Simulation summary

polar orthorhombic zirconium dioxide (100), 5.3 Å film
functional: PW91
remark: doubtful: it includes the strain energy of another functional's geometry
surface energy per unit area: 1.03 J m⁻²
measured: ZrO2 (amorphous): mean surface energy 0.7 J/m² (surface enthalpy, derived from calorimetric data)

Al5Nb (10-10) (space group P6322), 8.7 Å film
functional: r2SCAN
surface energy per unit area: 1.85 J m⁻²

NaCl-type tin monoselenide (110), 10.5 Å film
functional: WC
remark: doubtful: it includes the strain energy of another functional's geometry
surface energy per unit area: 0.49 J m⁻²

Al2Ni3Sb2 (010) (space group Cm), 5.9 Å film
functional: r2SCAN
remark: doubtful: it includes the strain energy of another functional's geometry
surface energy per unit area: 1.26 J m⁻²

AsFe2S2Sb (010) (space group P-1), 16.1 Å film
functional: WC
remark: doubtful: it includes the strain energy of another functional's geometry
surface energy per unit area: 1.39 J m⁻²

Ag3BiIn2O6 (010) (space group C2/m), 15.3 Å film
functional: vdW-DF-cx
remark: doubtful: it includes the strain energy of another functional's geometry
surface energy per unit area: 1.07 J m⁻²

CuPt-type AgPt (10-10), 6.5 Å film
functional: WC
remark: doubtful: it includes the strain energy of another functional's geometry
surface energy per unit area: 1.64 J m⁻²

lanthanum niobate (001) (space group I41/a), 8.8 Å film
functional: PBE
surface energy per unit area: 0.62 J m⁻²